Computed values

Crystal & Symmetry & Case & Method & Remark & Result & experiment \\
\hline
N$_4$TiZn$_2$Zr(01$\bar{1}$3) slab & P3m1 & - & PBEsol & may be polar & surface formation energy 1.3 J/m² & - \\
Be$_5$F$_{10}$P$_4$ & P$\bar{4}$m2 & - & r2SCAN+rVV10 & - & magnetization M 0.0 μ_B/atom & - \\
C$_5$MoNbTi$_3$ & R3m & - & r²SCAN & - & magnetization M 0.0 μ_B/atom & - \\
Ca10Se3F16 & Pmm2 & - & at 0 K, r2SCAN & - & maximum clamped Pockels coefficient r^S 34.31 pm/V; n³r^S in the optimum orientation 461.0 pm/V; largest clamped electro-optic figure of merit n³r/ε with ε along the field 47.56 pm/V & - \\
Cu$_4$S$_4$Ti & I$\bar{4}$2m & - & HSE06 & - & magnetization M 0.0 μ_B/atom & - \\
CoGa$_4$N$_5$ & P3m1 & - & r²SCAN & the magnetic order is undecided & largest local moment 2.25 μ_B; magnetization 0.00 T & - \\
Lu2I5Cl & F222 & - & HSE06 & - & computed band-gap energy 3.9 eV & - \\
Ag$_5$KO$_9$Si$_3$ & P2$_1$2$_1$2$_1$ & - & HSE06 & - & computed band-gap energy 2.8 eV & - \\
LaSc3C3 & R3c & - & HSEsol & - & computed band-gap energy 1.0 eV & - \\
AgCoNiO$_4$ & P2$_1$/m & - & r²SCAN & - & ΔE$_f$ -1.0 eV per atom & - \\
CoAlSi6 & R-3 & - & r²SCAN & - & G-modulus 99 GPa; Young modulus 235 GPa & - \\
Pb2MnO4 & P42/mbc & - & r²SCAN & - & G-modulus 18 GPa; Young modulus 49 GPa & - \\
NbOV$_3$(102) slab & P4/mmm & - & PBEsol & perhaps lowered by a distortion & surface formation energy 2.7 J/m² & - \\
Ca$_2$O$_9$PbZr$_3$ & Pnma & temperature: 300 & Boltzmann equation in r2SCAN & - & lattice thermal conductivity (κ$_{xx}$ + κ$_{yy}$ + κ$_{zz}$)/3 at 300 K (r2SCAN, BTE) 1.89 W/(m·K); smallest principal value of the lattice thermal conductivity tensor at 300 K from the Boltzmann transport equation with r²SCAN 1.68 W/(m·K); lattice thermal conductivity anisotropy ratio κ$_{max}$/κ$_{min}$ at 300 K (BTE, r2SCAN) 1.21; mode-averaged phonon linewidth normalized by frequency at 300 K with the r2SCAN meta-GGA 4.0 %; relative coherence contribution to the lattice thermal conductivity at 300 K (r2SCAN) 47 % & - \\
BrGaHg$_2$Te$_3$ & Pc & - & r2SCAN+rVV10 & - & average volume per atom 33 Å³ per atom & - \\
Mg$_3$N$_2$O$_2$V & R$\bar{3}$m & - & r²SCAN & - & average volume per atom 9 Å³ per atom & - \\
VIrGe & F-43m & temperature: 300, grain: 20 & r2SCAN+rVV10 & - & highest principal lattice thermal conductivity (LTC) at 300 K from an r2SCAN phonon BTE calculation 35.23 W/(m·K); isotope-pure κ$_{ph}$ at T = 300 K, averaged over directions (BTE, r2SCAN) 36.11 W/(m·K); 4-phonon to total scattering rate ratio for heat-carrying modes (phonon BTE, r2SCAN, 300 K) 3.3 %; Λ$_{50}$ at 300 K (phonon BTE, r2SCAN) 111.4 nm; a-axis lattice thermal conductivity at 300 K (r2SCAN, phonon BTE) 35.23 W/(m·K); lattice thermal conductivity along the b axis at 300 K (BTE, r2SCAN) 35.23 W/(m·K) & - \\
GeNa$_2$S$_3$Sn(001) slab & Cm & - & r²SCAN & may be polar & surface formation energy 0.3 J/m² & - \\
B$_2$NiO$_6$Pd & R$\bar{3}$ & temperature: 300, mass of: Pd, mass: 144.0 & Boltzmann equation in r2SCAN+U, with Pd's mass set to 144 & without scattering by spins & orientation-averaged phonon thermal conductivity at 300 K from the Boltzmann transport equation using r²SCAN+U and a modified mass for one element 28.50 W/(m·K); largest eigenvalue of the κ$_l$ tensor at 300 K (Peierls–Boltzmann equation, r2SCAN+U, mass of one species rescaled) 32.70 W/(m·K); smallest principal value of the lattice thermal conductivity tensor at 300 K from the Boltzmann transport equation with r²SCAN+U and a modified mass for one element 20.10 W/(m·K); lattice thermal conductivity anisotropy ratio κ$_{max}$/κ$_{min}$ at 300 K (BTE, r2SCAN+U, one element's mass changed) 1.63; mean lattice thermal conductivity κ$_l$ at 300 K with all elements monoisotopic and one assigned a different mass (Boltzmann transport, r2SCAN with a Hubbard U) 29.97 W/(m·K); κ$_{lat}$(300 K) along the a axis from the BTE with r2SCAN+U force constants and mass substitution on one element 32.70 W/(m·K) & - \\
Pb2BiIn3S8 & C2/m & - & r²SCAN & - & computed band-gap energy 0.4 eV & - \\
RhSnZr & F$\bar{4}$3m & - & r²SCAN & - & mass density 8.18 g/cm3; decomposition energy (negative if stable) 49 meV atom⁻¹; cohesive energy per atom 5.59 eV per atom; density of states at the Fermi energy 1.72 per eV per atom & - \\
O$_9$Ta$_2$V$_4$ & P$\bar{3}$c1 & - & r2SCAN+U & - & computed min. direct gap 1.50 eV; computed band-gap energy (incl. SOC) 1.31 eV & - \\
BiCa$_3$LaTe$_3$ & P4/mmm & - & r²SCAN & - & average volume per atom 34 Å³ per atom & - \\
Ca$_2$O$_4$Ti & Fd$\bar{3}$m & - & r2SCAN+U & - & average volume per atom 13 Å³ per atom & - \\
P$_3$Pd$_2$S & P2$_1$ & - & r2SCAN+rVV10 & - & ΔE$_f$ -0.4 eV per atom & - \\
Al6Sb4Te3 & Cc & (010) surface & r2SCAN+rVV10 & - & ionisation energy 5.4 eV & - \\
SSc$_7$Se$_6$ & R$\bar{3}$ & spin-orbit: if heavy & linear response in r2SCAN & - & electron-phonon coupling constant λ 0.41 & - \\
Be$_6$O$_8$Si & Pmn2$_1$ & temperature: 300 & r²SCAN & - & highest principal lattice thermal conductivity (LTC) at 300 K from an r2SCAN phonon BTE calculation 120.11 W/(m·K); isotope-pure κ$_{ph}$ at T = 300 K, averaged over directions (BTE, r2SCAN) 89.93 W/(m·K); 4-phonon to total scattering rate ratio for heat-carrying modes (phonon BTE, r2SCAN, 300 K) 2.0 %; Λ$_{50}$ at 300 K (phonon BTE, r2SCAN) 155.5 nm; a-axis lattice thermal conductivity at 300 K (r2SCAN, phonon BTE) 79.41 W/(m·K); lattice thermal conductivity along the b axis at 300 K (BTE, r2SCAN) 66.10 W/(m·K) & - \\
CrRh$_3$(10$\bar{1}$0) slab & P6$_3$/mmc & - & r²SCAN & - & surface formation energy 2.4 J/m² & - \\
CeZr7O16 & P-4m2 & - & r²SCAN & - & ΔE$_f$ -3.7 eV per atom & - \\
Mg$_3$O$_8$V$_2$ & R$\bar{3}$m & - & an optimally tuned hybrid & - & computed band-gap energy 5.8 eV & Mg3O8V2 (Cmce): optical gap 3.85 eV (fundamental absorption boundary, optical absorption) \\
AlV(BO3)2 & R-3 & temperature: 300, grain: 20 & Boltzmann equation in the hybrid HSE06 & without scattering by spins & average lattice thermal conductivity at 300 K from the Boltzmann transport equation (HSE06) 33.23 W/(m·K); lowest directional lattice thermal conductivity at 300 K from the Boltzmann transport equation with HSE06 30.91 W/(m·K); ratio of maximum to minimum directional lattice thermal conductivity at 300 K from the Boltzmann transport equation with HSE06 1.11; HSE06 mean lattice thermal conductivity κ$_{lat}$ at 300 K including boundary scattering in 20 nm grains 11.3 W/(m·K) & - \\